Ag10In3SnSb2 (Pm), v_In^0 (next to 10 Ag and 2 Sb), 32-atom cell, from the pure elements by r2SCAN → E_f 0.69 eV
Y6RuI10 (P-1), Y_i^0, 34-atom cell, from the pure elements by HSE06 (remark: doubtful: it includes the strain energy of another functional's geometry) → E_f 0.83 eV
NbPtGe (P-6m2), v_Nb^0, 36-atom cell, from the pure elements by PET-OMat-S (machine-learned potential) → E_f 0.49 eV
Ge8S3Se5 (P1), S_Se^0 (site 3 of 4), 32-atom cell, from the pure elements by HSE06 (remark: doubtful: it includes the strain energy of another functional's geometry) → E_f -0.09 eV
MgY3Ni8 (Cm), v_Y^0 (next to 12 Ni and 4 Y), 36-atom cell, from the pure elements by BEEF-vdW (remark: doubtful: it includes the strain energy of another functional's geometry) → E_f 1.05 eV
NiAl3 (nickel trialuminide) (Pmmm), v_Al^0 (next to 10 Al and 2 Ni), 32-atom cell, Ni-rich by PBEsol (remark: doubtful) → E_f 0.12 eV
Y3NiAl3Ge2 (P31m), Ge_Al^0, 27-atom cell, from the pure elements by MS-B86bl (remark: doubtful: it includes the strain energy of another functional's geometry) → E_f 0.21 eV
Ir5In2Sn5 (I4mm), In_Ir^0 (9-fold site), 36-atom cell, from the pure elements by r2SCAN+SOC → E_f 2.37 eV